Simulation summary

| Compound | Space group | System | Functional | Effective mass of electrons [m_0] | expt. |
|---|---|---|---|---|---|
| ordered In0.5Ga0.5S | - | ultrathin sheet, uniaxial ε = -0.5% along the shortest lattice translation | GLLB-SC | 0.28 | - |
| ZnHfO3 | R3c | - | PBE | 0.40 | - |
| MnCl2 | - | ultrathin sheet | WC | 1.30 | - |
| CaCl2 | P42/mnm | at 3 GPa | SCAN | 0.82 | - |
| La4Y2O9 | C2/m | at 10 GPa | r2SCAN | 1.13 | - |
| Al2NP | P-6m2 | - | r2SCAN+rVV10 | 0.16 | - |
| Ga2AlAs2Sb | Cm | - | PBE | 0.03 | - |
| MgZn2Se3 | Imm2 | - | RPBE | 0.13 | - |
| Ba2TiSnO6 | Pmm2 | biaxially strained by +1.2% in the (100) plane | PBE | 0.35 | - |
| Zn4Ga2O7 | P63/mmc | - | PBEsol | 0.17 | - |
| rutile SnO2 | P42/mnm | -1.6% biaxial strain in the (001) plane | revTPSS | 0.18 | unstrained SnO2 (P42/mnm): electron mass = 0.3 m_e (density-of-states) |
| AlGaAsP | Pmm2 | (010) biaxial strain, ε∥ = +2.4%, ε⊥ = 0 | PBE+D3(BJ) | 0.10 | - |